First-principles data

HSE06@PBE gives orthorhombic ordered Ga0.75Al0.25P0.5As0.5 (space group Amm2) (+2.4% axial strain in the [010] direction) a calculated band-gap energy of 1.63 eV.
DFT (PBE) gives trigonal In3Sc2AlN6 (space group P31m) a calculated band-gap energy of 1.37 eV.
When GaP (F-43m) is measured, the band gap is 2.3 eV (zincblende, 300 K). PBE0@PBE gives zinc-blende GaP (space group F-43m) a calculated band-gap energy of 2.96 eV.
HSE06@PBE gives cubic SnSe2O6 (space group Pa-3) (+1.5% axial strain in the [001] direction) (remark: doubtful: the step to a band edge, which was taken from another method's bands, may not hold here) a calculated band-gap energy of 4.66 eV.
DFT (PBE) gives rhombohedral ScGa2AlO6 (space group R3) (+1.2% axial strain in the [0001] direction) a calculated band-gap energy of 4.17 eV.
r2SCAN meta-GGA predicts that LiNi3Cu3Sn (space group Amm2) (-2.4% biaxial strain in the (100) plane) has a calculated band-gap energy of 0.00 eV.
WC gives monoclinic Ti5CN4 (space group C2/m) (strained +2.25% in shear between [001] and [010]) a calculated band-gap energy of 0.00 eV.
DFT (PBE) gives CsK2 (space group P63/mmc) a calculated band-gap energy of 0.00 eV.
HSE06@PBE gives NaAgCl2 (space group P4/mmm) a calculated band-gap energy of 2.79 eV.
optB88-vdW predicts that hexagonal TiCd2 (space group P63/mmc) has a calculated band-gap energy of 0.00 eV.
RPBE predicts that rhombohedral PbSi6C7 (space group R3m) has a calculated band-gap energy of 0.00 eV.
mBJ gives monoclinic MgCdZnO3 (space group P21) (-1.5% equibiaxial strain in (001)) a calculated band-gap energy of 2.72 eV.